* Ga-doped wurtzite Al0.75Sc0.25N with Ga on 8.33% of cation sites, (0001) film at 0% biaxial strain, one quasi-random Al32Sc12Ga4N48 cell: r2SCAN (remark: the same calculation in HSE06 missed its lab check) theoretical band gap Eg (counting any defect levels) 3.97 eV
* the reaction CH3OH* → CH3* + OH* on Si-terminated NbSi2(10-12): harmonic transition-state theory on optB88-vdW//rev-vdW-DF2 (remark: the same calculation in rev-vdW-DF2 missed its lab check on barriers; a structure isn't fully relaxed; a lower path, on which other bonds change too, may exist) log10(kf/s⁻¹) at 200 °C 6.1, log10(kf/s⁻¹) at 300 °C 7.5, log10(kf/s⁻¹) at 400 °C 8.4, log10 kb (s⁻¹ per site, unit coverages) at 300 °C -8.9, log₁₀ of the surface reaction probability per collision from the gas phase at 300 °C -3.7
* Mo in Im-3m, (322) surface, unreconstructed, vicinal to (211): PBEsol (remark: not checked against measurements) WF 4.06 eV [lab value: Mo (bcc, Im-3m): work function = 4.6 eV]
* Cu (111), bare, reaction HfCl4 → HfCl3* + Cl* at a full inhibitor layer of 2,2,6,6-tetramethyl-3,5-heptanedione (enol) (bound by Hthd → C11H19O2* + ½ H2; 1.3 per nm²), less one molecule per cell,, 1.48 nm² cell, gas at 10 Pa: transition-state theory on r2SCAN+rVV10 (remark: not checked against measurements; the product can fall back, so it assumes a further step that takes 1 s; with estimated vibrations) base-10 logarithm of the per-site net rate in s⁻¹ at 150 °C, assuming no competing reactions 0.0, base-10 logarithm of the per-site net rate in s⁻¹ at 250 °C, assuming no competing reactions 0.2, base-10 logarithm of the per-site net rate in s⁻¹ at 350 °C, assuming no competing reactions -0.8
* clean Si(001)-2×1, band of the twist of SiH2 bonded to two Ge (one mode per cell) at the reacting site after the step SiH2(g) → SiH2* (at neighbouring atoms of two dimers in one row (bare Ge and bare Ge)), 2.4 nm² cell: PBEsol (remark: not checked against measurements; the product may have lower forms; rough, from few k-points) in-plane infrared intensity Ix + Iy per cell 5.7 km/mol
* amorphous In2O3, O atom (bonded to 3 In; 2.97 Å from the defect) at an O vacancy (charge +2; the missing O was bonded to 4 In; nearest metals In at 2.2 Å, In at 2.4 Å, In at 2.4 Å, In at 2.7 Å and In at 4.0 Å): HSE06 on r2SCAN geometries (remark: such values missed their lab check; a learned potential made the glass) oxygen-17 quadrupolar coupling C_Q 6.29 MHz
* Al ad-cluster of 4 atoms on Ir(111), unreacted with the surface: RPBE (remark: the same calculation in r2SCAN+rVV10 missed its lab check) energy of the heaped or upright form less the flat-lying form 1.39 eV
* gas-phase reaction Mo(NtBu)2(Me-amd)2 → Mo(NtBu)2(Me-amd) + Me-amd, Me-amd: N,N'-dimethylacetamidinato: a collision-limit estimate on PBE0-D3(BJ) (remark: not checked against measurements) log10(k∞,max/s⁻¹) at 200 °C -8.4, log10(k∞,max/s⁻¹) at 300 °C -3.2, log10(k∞,max/s⁻¹) at 400 °C 0.5
* Me-amd* + SiI3* formation from SiI3N(C(CH3)(NCH3))(CH3)* on (111)-oriented, Si-terminated CoSi2, Me-amd: N,N'-dimethylacetamidinate: optB88-vdW//rev-vdW-DF2 (remark: the same calculation in rev-vdW-DF2 missed its lab check; only an estimate, as no saddle converged) ETS relative to the gas-phase reactant -0.30 eV
* Ru (0001), bare, reaction [C6H13S]* + Ru(tmm)(CO)3 → [C6H13S]Ru(tmm)(CO)2* + CO (Ru(tmm)(CO)3 = tricarbonyl(trimethylenemethane)ruthenium) at a full inhibitor layer of hexanethiol (bound by HexSH → C6H13S* + ½ H2; 5.7 per nm²), 1.57 nm² cell, gas at 10 Pa: transition-state theory on optB88-vdW//r2SCAN+rVV10 (remark: not checked against measurements; a higher saddle may lie on the way; a spectator ligand has slipped on or left its metal; from a constrained structure, not a true saddle; with estimated vibrations) log10 kr (reverse reaction, kr in s⁻¹) at 250 °C -1.8
* α-cristobalite SiO2(101) with 4.9 single silanols per nm², reaction O-SiH2(NEt2)* → O-SiH3* + EtN=CHMe (β-hydride elimination; following O-H* + SiH2(NEt2)2 → O-SiH2(NEt2)* + HNEt2; the grafted Si is bonded to one O of the surface), 1.63 nm² cell: RPBE//r2SCAN+rVV10 (remark: not checked against measurements; a lower path may exist) activation barrier 2.61 eV, backward barrier from the adsorbed products 1.65 eV
* Si dangling bond (backed by three Si) with added OH near the interface of nitrided SiO2 on Si(001), 1.4 Å into the Si from interface 1: HSE06 (remark: one site in one model; shallow levels aren't counted; a lower structure may be missing) charge state stable for all Fermi levels in the Si band gap 0.00 e